Ti(NH)Br on N/Ti-terminated TiN(100)
functional: rev-vdW-DF2
shortest Ti–N bond length between adsorbate and surface: 1.91 Å
shortest bond from adsorbate Ti to surface Ti: 2.82 Å
shortest Br–Ti bond length between adsorbate and surface: 2.88 Å
shortest N–Ti bond length between adsorbate and surface: 2.07 Å
Ti–Br bond length in the adsorbate: 2.49 Å
Ti–N bond length in the adsorbate: 1.83 Å

Ti(NMe2)4 adsorbed on bare AlN(10-10), coverage 0.59 per nm², intact
functional: r2SCAN+rVV10
remark: partly dissociated, with a bond stretched by over 18%
shortest bond from adsorbate Ti to surface N: 2.03 Å
shortest bond from adsorbate N to surface Al: 1.91 Å
maximum change in Ti–N bond length upon adsorption: 0.395 Å
maximum change in C–N bond length upon adsorption: 0.037 Å
maximum change in C–H bond length upon adsorption: -0.011 Å